Simulation summary

We ran DFT (PBEsol) on Sc3MgRu2 [P4/mmm] (remark: not checked against measurements) and found that its ballistic conductance per unit area across the (001) plane is 0.597 ×10¹⁵ S/m², its ballistic conductance per unit area across the (100) plane is 0.536 ×10¹⁵ S/m², its ballistic conductance per unit area across the (110) plane is 0.606 ×10¹⁵ S/m², its ballistic conductance per unit area across the (101) plane is 0.585 ×10¹⁵ S/m², its ballistic conductance per unit area across the (111) plane is 0.620 ×10¹⁵ S/m² and its direction-averaged specific Sharvin conductance is 0.628 ×10¹⁵ S/m².
When HfNiGe [Pnma] (DFT-r2SCAN optimised structure, b_0 < a_0 < c_0) is calculated with LAK, the ballistic conductance per unit area across the (111) plane is 0.0667 ×10¹⁵ S/m².
When LaSn2 [Cmmm] (r2SCAN-relaxed structure, a < c < b) is calculated with r2SCAN meta-GGA, the ballistic conductance per unit area across the (001) plane is 0.387 ×10¹⁵ S/m², the ballistic conductance per unit area across the (100) plane is 0.457 ×10¹⁵ S/m², the ballistic conductance per unit area across the (010) plane is 0.294 ×10¹⁵ S/m², the ballistic conductance per unit area across the (110) plane is 0.448 ×10¹⁵ S/m², the ballistic conductance per unit area across the (101) plane is 0.414 ×10¹⁵ S/m² and the ballistic conductance per unit area across the (011) plane is 0.384 ×10¹⁵ S/m².
When K3Au5Tl [Imma] (r2SCAN structure, axes a < c < b) is calculated with r2SCAN + SOC, the ballistic conductance per unit area across the (001) plane is 0.159 ×10¹⁵ S/m², the ballistic conductance per unit area across the (100) plane is 0.211 ×10¹⁵ S/m², the ballistic conductance per unit area across the (010) plane is 0.144 ×10¹⁵ S/m², the ballistic conductance per unit area across the (110) plane is 0.208 ×10¹⁵ S/m², the ballistic conductance per unit area across the (101) plane is 0.195 ×10¹⁵ S/m² and the ballistic conductance per unit area across the (011) plane is 0.156 ×10¹⁵ S/m².